[PBE0] Mg2Ag4Ga2OF13 (P1), close pair (remark: doubtful: it includes the strain energy of another functional's geometry): pairwise interaction energy ΔE_int (positive = repulsive) = 0.310 eV
[DFT (PBEsol)] Ir2Zr (I4_1/amd): density of electronic states g(E) within roughly 0.4 eV on either side of the Fermi level = 0.609 states/eV per atom
[BEEF-vdW] Ca3Sb2S4Te2 (R-3m), As_S (next to 3 Ca and 3 Sb), 1 out of 16 (remark: doubtful: the moment doesn't fit the electron count, so bands are partly filled on this k-mesh): total magnetic moment per cell = 0.864 μB, largest atomic spin magnetic moment = 0.133 μB
[DFT (r2SCAN)] Ru2MoZr3Si3 (Cm), Hf_Zr (site 1 of 2), 1 out of 9: substitutional energy = 0.04 eV